EuNiSn3 (space group No. 107), biaxially strained by +1.6% in the (001) plane
functional: DFT-r2SCAN
V/N: 24.3 Å³/atom